DFT results

## non-crystalline GeSe2, reaction Se-Se + HCl → Se-Cl + H-Se of one molecule with one Se-Se bond, at one 2.44 Å bond picked as typical, with the attacked Se bonded to 1 Ge and 1 Se, and the leaving Se to 1 Ge and 1 Se at an angle of 93° to the bond
r2SCAN+rVV10 results
remark: a learned potential made the glass; the gap nearly closes, so one determinant may be unreliable
calculated E_g(Γ) at the transition state: 0.25 eV

## transition state of the gas-phase protolysis NiCp2 + PH3 → Ni(PH2)Cp + CpH, triplet path
ωB97X-D3(BJ) results
length of the forming H–C bond: 1.35 Å
Mayer bond order of the developing hydrogen–carbon bond: 0.48

## ZnS with 33.3% cation-site Ca doping in the layered-hexagonal (h-BN-type) phase, layers held planar, stress-free, one quasi-random Zn32Ca16S48 cell
r2SCAN+rVV10 results
remark: not checked against measurements
total energy difference with respect to the wurtzite phase: 152.0 meV per formula unit

## Cl dopant at the O site of amorphous Ga-Zn-O with cation ratio Ga:Zn = 5:1, at an O site originally bonded to Ga at 1.85 Å, Ga at 1.85 Å, Ga at 1.89 Å
HSE06 (relaxed in HSE06) results
remark: a learned potential made the glass; not checked against measurements; one site in one model; the ion has left its site, so it's more like an interstitial near a neutral vacancy; a lower form of another sort isn't counted
(+/−) defect level below the bottom of the conduction band: 0.36 eV

## 4H-SiC(000-1):H (one H on every first-layer C), surface Si atom (bonded to 3 C, and to O of the adsorbate; 0.5 Å below the adsorbate-free surface's top heavy atom) beside adsorbed atomic O, coverage 1.02 per nm²
r2SCAN on r2SCAN+rVV10 geometries results
remark: at best metastable, as a reacted form is lower; a bond of the surface opens
ground-state q_Bader(Si): 2.86 e
QTAIM charge of Si in the presence of the core hole, including the hole's charge: 2.12 e

## C on O's site near the interface of amorphous Al2O3 on β-Ga2O3(-201), 3.4 Å into the β-Ga2O3 from interface 1
r2SCAN results
remark: one site in one model; the same calculation in HSE06 missed its lab check
defect transition energy (+2/+1) measured upward from the top of the β-Ga2O3 valence band: 1.95 eV
defect transition energy (+1/-1) measured upward from the top of the β-Ga2O3 valence band: 2.07 eV

## Al2O3 (alumina) [R-3c, No. 167], brittle cleavage on a (01-12) plane containing an interstitial hydrogen layer, corundum-type structure, 4.1 H per nm² or 1 per primitive cell of the plane, neutral cell, cut between atomic planes 1.35 Å apart, with O outermost on both sides, with H on the relaxed surface after cleaving
r2SCAN results
partial charge on hydrogen from Bader analysis: 0.57 e
closest H-O contact: 0.990 Å
height h_H above the highest host surface atom: 0.66 Å
magnetic moment on the H atom: 0.01 μ_B

## rutile-phase TiO2 doped substitutionally with 1 Zn in place of Ti and interstitially with 2 H per 16 formula units, lowest arrangement found, stress-free, space group P-1, the ideal rutile cell's axes a ≤ b, single domain at 0 K and fixed strain
r2SCAN+rVV10 with PBEsol's Born charges and ε∞ results
remark: this method missed its lab check; the rutile cell can't hold a distortion that may lower it; functionals disagree on whether it's polar; undoped rutile TiO2 comes out much too soft
c-axis relative permittivity between −1 and +1 MV/cm: 207
induced polarisation along the c axis at 1 MV/cm: 18.26 μC cm⁻²
dielectric energy density at an applied field of 1 MV/cm in the c direction: 7.81 J/cm³

## amorphous 2:1:2 indium-gallium-zinc oxide, O atom (bonded to 2 In and 2 Zn; 3.76 Å from the defect) at an O vacancy with one H 3.2 Å away (charge -1; as H on metal; the missing O was bonded to 1 In, 1 Ga and 2 Zn; the metals nearest to the vacant site are Ga at 1.5 Å, In at 1.9 Å, Zn at 2.2 Å, In at 3.0 Å and In at 3.6 Å)
LAK on r2SCAN geometries results
remark: such values missed their lab check; a learned potential made the glass; metals trap two of the electrons, and in HSE06 such forms are almost never as stable as charge +1
¹⁷O C_Q: -1.77 MHz

## a shorted capacitor of tetragonal (P4mm) PbTiO3 (001) between Cr(001) electrodes, 16 cation planes thick, ending in TiO2 below and PbO above, bcc Cr strained to fit the film, abrupt single-domain model, polarized away from the top interface, at the interface that the polarization points toward
r2SCAN+rVV10 results
remark: not checked against measurements
out-of-plane separation Δz between the film's outermost cations and the electrode's terminating plane: 1.77 Å
buckling of the first electrode layer: 0.00 Å
areal charge density σ of the nearer electrode half from Bader analysis: 2.21 e/nm²
mean QTAIM charge of the outermost O atoms in the film: -1.27 e
maximum protrusion of film oxygen beyond the film's outermost cations: -0.18 Å

## amorphous SiO2 with a monoclinic HfO2(001) overlayer, Si atom (bonded to 5 O at 1.65 to 1.83 Å; 2.3 Å from the defect's centre; 1.1 Å into the amorphous SiO2 from the interface) at interstitial H (charge +1; 1.5 Å into the amorphous SiO2 from the interface) in a stack
r2SCAN ΔSCF on HSE06 geometries results
remark: atoms' shifts narrowly missed their lab check; one small model of the interface; the frozen core made Si's shifts 12% too large in test molecules
E_B(Si 2p, with defect) − E_B(Si 2p, same atom without defect): 1.24 eV

## reactant complex (RC) of the protolysis WO(NH2)Cl3(g) + NH3(g) → WO(NH2)2Cl2(g) + HCl(g), singlet
ωB97M-V//ωB97X-D3(BJ) results
remark: not checked against measurements
relative enthalpy ΔH at 298 K (isolated reactants taken as zero): -103.0 kJ/mol